First-principles data

Compound & Space group & Case & Functional & Remark & Result \\
\hline
a parallel bilayer of GaSe-type InS on ZrSe2 in AbC AbbA stacking & - & sites lettered from the bottom, anions in capitals, strained to a common lattice & optB86b-vdW & not checked against measurements; sensitive to the choice of valence shells & perpendicular distance between facing atomic planes of neighbouring layers 2.943 Å \\
gas-phase dissociative electron attachment e⁻ + SnMe2(CF3) → SnMe(CF3)⁻ + CH3 & - & - & CCSD(T)//ωB97X-D3(BJ) & not checked against measurements & 0 K thermochemical limit for the reaction 0.07 eV \\
hexagonal GeO₂ & - & H in an interstitial position (Hᵢ), M_tot = 1 μ_B at q = 0, M_tot = 0 μ_B at q = -1 & DD-r2SCAN & one charge is never the lowest (negative U); one vibration describes it poorly; such values missed their lab check & Huang–Rhys factor in charge state 0, starting from the geometry of charge state -1 150; effective phonon frequency ħΩ for charge state 0 in the 0/-1 configuration coordinate diagram 18 meV; Huang–Rhys factor in charge state -1, starting from the geometry of charge state 0 69; effective phonon frequency ħΩ for charge state -1 in the 0/-1 configuration coordinate diagram 26 meV; luminescence band width at 0 K for capture of a hole by the defect with charge -1 0.55 eV \\
α-AlF3(01-12) at its fivefold site & - & ligand transfer F* + SiCl(CH3)3 → Cl* + SiF(CH3)3, which hands Cl to a top Al atom (originally bonded to 5 F), 1.92 nm² cell & r2SCAN+rVV10 & - & transition-state Bader charge of the reacting Al atom 2.64 e; transition-state Bader charge of the reacting F atom -0.90 e; transition-state Bader charge of the reacting Si atom 2.90 e; transition-state Bader charge of the reacting Cl atom -0.75 e \\
the aqueous cleavage of the Si-C bond of Si(OH)2F-CH3 (a cluster model of a low-k organosilicate) by two HF & - & 3 further explicit waters, etchant at 1 mol/L, its parts already together, associative path & LC-ωPBE-D3(BJ)/SMD//B3LYP-D4 & this method missed its lab check; the change with temperature is unreliable; B3LYP-D4 and ωB97M-V disagree, so the saddle may be misplaced & log10 of the Eyring rate constant per bond (s⁻¹) at 80 °C and 1 M preassociated etchant -10.0 \\
bilayer of GaSe-type Ga2SSe (S-Ga-Ga-Se from the bottom) on HfS2 midway between AbC AccA and AbC BaaB stacking & - & site order bottom to top, uppercase = anion, coherently strained layers & rev-vdW-DF2 & not checked against measurements & electrostatic potential of the top vacuum region relative to the bottom one 262.9 mV \\
amorphous InGaZnO4 & - & O atom (neighbours Ga at 1.89 Å (which has 4 O), Zn at 1.91 Å (3 O), Zn at 2.09 Å (4 O), In at 2.33 Å (4 O); 3.5 Å from the defect) at an O vacancy holding one H (charge -1; as H on metal; the missing O was bonded to 3 In; nearest metals In at 1.7 Å, In at 1.8 Å, In at 2.2 Å, Zn at 3.1 Å and In at 3.2 Å) & DFT (r2SCAN) & such values missed their lab check; a learned potential made the glass; it may ionize in a larger cell; metals trap two of the electrons, and in HSE06 such forms are almost never as stable as charge +1 & electric quadrupole coupling constant C_Q of the O-17 nucleus 2.96 MHz; electric field gradient asymmetry parameter 0.23 \\
t-ZrO₂ (101) slab in vacuum (P42/nmc, 6 cation layers) & - & indexed on a 3.6 × 3.6 × 5.2 Å cell, with 2 H2O taken up on each face, doped with 1 Ge for Zr per 45 Å² cell, dopants in the second cation layer & r2SCAN+rVV10 & not checked against measurements; sensitive to the arrangement of H & Δ(E_vac,near − E_vac,far) on doping (faces near to and far from the dopants) 0.25 eV \\
cristobalite-like GeSe2 & I-42d & Sn on Se's site, in the growth that favours it most, with chemical potentials relative to the elements of -0.54 eV for Sn and -0.42 eV for Se & r2SCAN+rVV10 with HSE06 band edges & not converged with the cell's size; not checked against measurements & formation energy at the VBM for charge state +1 0.71 eV \\
Cl-doped 2H-WS₂ (P63/mmc) with 1.56% of S sites substituted (5.7×10²⁰ cm⁻³) & - & bulk layered host, neutral dopants in periodic supercell geometry, lattice held at undoped r2SCAN+rVV10 values, site sym. m, w/o SOC & r2SCAN on r2SCAN+rVV10 geometries & not checked against measurements; another form is close in energy, and other methods may prefer it & Cl-projected weight of the conduction-band edge 1.5 %; CBM exchange splitting ΔE_ex (minority − majority) -0.013 eV \\
(101) surface of α-cristobalite SiO₂ with 4.9 Q³ silanols/nm² & - & band of the O-H stretch of weakly hydrogen-bonded OH bonded to Si (the higher in wavenumber of 2 such; 3 modes per cell) at the reacting site before the step O-H* + Hf(OiPr)4 → O-Hf(OiPr)3* + iPrOH, lateral cell size 1.6 nm² & rev-vdW-DF2 & such values missed their lab check in r2SCAN+rVV10 & intensity-weighted ⟨ν̃_harm⟩ 3622 1/cm \\
Zn_Hf defect near the interface between amorphous HfO₂ and the amorphous InGaZnO₄ beneath it & - & layer: amorphous HfO₂, distance from interface 2: 5.5 Å, bonded atoms: 7 O & DFT (r2SCAN) & one site in one model; involves a charge at which the stack's own anions bond to each other; the same calculation in HSE06 missed its lab check & 0/-2 trap level above the valence band edge of amorphous InGaZnO₄ 0.87 eV \\
a single Sn adatom on bare MgO(100) & - & - & transition-state theory on rev-vdW-DF2 with r2SCAN+rVV10's prefactor & the same calculation in r2SCAN+rVV10 missed its lab check on barriers; assumes that the spin changes freely along the path & rate constant k_hop(25 °C) per path, easiest direction 180 s⁻¹; rate constant k_hop(100 °C) per path, easiest direction 17000 s⁻¹; rate constant k_hop(250 °C) per path, easiest direction 2.9e+06 s⁻¹; rate constant k_hop(400 °C) per path, easiest direction 5.1e+07 s⁻¹ \\
Aurivillius-phase SrBi2Ta2O9 & Cmc21 & Er on Bi's site & hybrid DFT (HSE06) & a further charge may be stable & only stable charge state 0.00 e \\
a shorted capacitor of polar (Pca21) Hf0.5Zr0.5O2 (111) between Ir(111) electrodes & - & 6 cation planes thick, ordered alloy, fcc Ir strained to fit the film, abrupt single-domain model, polarization counted from cubic fluorite, with 1/2 O removed for each outermost cation at its top interface, polarized toward the top interface, at the interface that the polarization points toward & r2SCAN+rVV10 & not checked against measurements & surface density of contacts between the film's O and the electrode's Ir 2.2 per nm²; shortest distance from a film oxygen atom to an electrode iridium atom 2.18 Å; average O–Ir contact length (O in the film, Ir in the electrode) 2.18 Å; surface density of contacts between the film's Hf and the electrode's Ir 19.9 per nm²; shortest distance from a film hafnium atom to an electrode iridium atom 2.60 Å; average Hf–Ir contact length (Hf in the film, Ir in the electrode) 3.23 Å \\
a-In–Ga–Zn–O with cation ratio In:Ga:Zn = 1:4:1 & - & O atom (bonded to 3 Ga; 3.58 Å from the defect) at interstitial H (charge -1; as a hydroxyl; nearest metals Ga at 2.5 Å, Zn at 2.7 Å, In at 2.7 Å, Ga at 3.0 Å and In at 3.0 Å) & DFT (r2SCAN) & such values missed their lab check; a learned potential made the glass; it may ionize in a larger cell; metals trap two of the electrons, and in HSE06 such forms are almost never as stable as charge +1; includes a lasting rearrangement of the glass & electric quadrupole coupling constant C_Q of the O-17 nucleus 5.80 MHz; electric field gradient asymmetry parameter 0.43 \\